HSE06 ΔSCF on r2SCAN+rVV10 geometries run on Si(100)-(2×1), with one H on each dimer atom, surface Si atom (bonded to H and 2 Si, and to Al of the adsorbate; 0.2 Å above the adsorbate-free surface's top heavy atom) beside reacted AlMe2(OiPr) (inserted into a surface Si-Si bond), coverage 0.85 per nm² (remark: its lab check passed, but had no case like this; other products may be lower) finished: EB(Si 2p3/2) (adsorbate-free surface E_vac = 0, calibrated to one experimental line) = 103.56 eV, Si 2p3/2 relative binding energy (substrate line set to zero) = -0.35 eV
HSE06 ΔSCF on r2SCAN+rVV10 geometries run on amorphous SiO2 with 4.1 OH groups/nm², Si atom (in Cl4Si2; bonded to Cl and Si, and to 2 O of the surface) of the adsorbed product of the step O-H* + O-Si(SiCl3)Cl2* → (O)2Si(SiCl3)Cl* + HCl (earlier: Si2Cl6 binds at O-H and loses Cl as HCl; SiCl3 = trichlorosilyl), surface coverage 0.69 nm⁻² (remark: its lab check passed, but had no case like this; one small patch, and a learned potential made the glass; the surface is metastable, as it has a lower form; the product may have lower forms) finished: EB(Si 2p3/2) (adsorbate-free surface E_vac = 0, calibrated to one experimental line) = 108.66 eV, Si 2p3/2 relative binding energy (substrate line set to zero) = -0.26 eV